Computed values

* Zr2SiGeO8 (C2), neutral vacant Zr site (Vac_Zr) (site 2 of 2), 24-atom supercell, referenced to the pure elements: SevenNet-0+D3(BJ) (machine-learned potential) E_form 16.40 eV
* GeSe2 (I-42d), neutral vacant Ge site (Vac_Ge), 24-atom supercell, Se-rich conditions: SevenNet-0+D3(BJ) (machine-learned potential) E_form 1.06 eV
* AlB2-type TaB2 (P6/mmm), neutral B vacancy, 24-atom cell, Ta-rich: MACE-MPA-0 (machine-learned potential) E_form -0.67 eV
* TiWC2 (R-3m), neutral vacant W site (Vac_W), 28-atom supercell, referenced to the pure elements: LAK (remark: doubtful: it includes the strain energy of another functional's geometry) E_form 2.48 eV
* SnSi4C5 (P3m1), neutral vacant C site (Vac_C) (site 4 of 5), 30-atom supercell, referenced to the pure elements: GGA-PBE E_form 3.52 eV
* K2TaNbO6 (P4/mmm), neutral K vacancy, 30-atom cell, from the pure elements: MACE-MPA-0 (machine-learned potential) E_form 3.53 eV
* AlGaInAs3 (P3m1), neutral As-on-In antisite (As_In), 24-atom supercell, referenced to the pure elements: r²SCAN (remark: doubtful: it includes the strain energy of another functional's geometry) E_form 1.90 eV
* YB6 (Pm-3m), neutral B self-interstitial (B_i), 28-atom supercell, Y-rich conditions: LDA (remark: doubtful: it includes the strain energy of another functional's geometry) E_form 3.71 eV
* AlMgB4 (Immm), neutral vacant Al site (Vac_Al), 24-atom supercell, referenced to the pure elements: r²SCAN E_form 2.02 eV
* KCsCl2 (P21/m), neutral Cs-on-K antisite (Cs_K), 32-atom supercell, referenced to the pure elements: PBE+D3(BJ) (remark: doubtful: it includes the strain energy of another functional's geometry) E_form 0.47 eV
* sillimanite (Al2SiO5) (Pnma), neutral vacant O site (Vac_O) (next to 1 Si), 32-atom supercell, referenced to the pure elements: AM05 (remark: doubtful: it includes the strain energy of another functional's geometry) E_form 6.22 eV
* Si2CGe (P3m1), neutral Ge-on-Si antisite (Ge_Si) (3-fold site), 36-atom supercell, referenced to the pure elements: SevenNet-0 (machine-learned potential) (remark: doubtful: it relaxed to a cell whose proportions differ from the given one's by over 8%) E_form -0.12 eV